Calculated properties

[r2SCAN+rVV10] Ba14CoHf12TaO42 (P3m1): V/N = 14.4 A^3/atom
[linear response in r2SCAN] ordered YSe₀.₇₅S₀.₂₅ (#166): electron-phonon interaction constant λ = 0.55
[a calculation of effective masses (r2SCAN on HSE06's structure, without spin-orbit coupling)] Zr3SnO8 (Pmmm): m*_DOS,e = 0.45 m0, hole density-of-states effective mass = 1.86 m0, avg. m_h* = 1.89 m0, minimum CB to CB+1 separation ΔE_min around the CBM = 1.07 eV, m*_e along the lightest axis = 0.42 m0, effective electron mass m_n* in the direction of largest mass = 0.59 m0
[DD-RSH-CAM] NaMgF3 (Pnma): calculated bandgap = 14.28 eV
[r2SCAN+rVV10] AgRh₂Ir₃Sb₄Te₈ (#147): B_0 = 111 GPa
[r²SCAN] Cu₂BeSiSe₄ (#121): dω/dP of the highest-frequency Γ-point mode = 8.38 cm⁻¹ per GPa, mode Grüneisen parameter of the highest-frequency zone-center phonon = 1.26, pressure derivative of the highest Raman-active phonon frequency = 8.38 cm⁻¹ per GPa, lowest mode Grüneisen parameter among Γ-point phonons above 50 cm⁻¹ = -0.42, bulk modulus from hydrostatic compression = 76 GPa, highest Γ-point phonon frequency without LO–TO splitting = 506 cm⁻¹
[r2SCAN+rVV10] Ga₄Ge (#166), treated as non-magnetic: heat of formation = 0.21 eV/atom
[r²SCAN] Cd₂Te₃O₈ (#1), (001) facet: specific surface energy = 0.37 J/m^2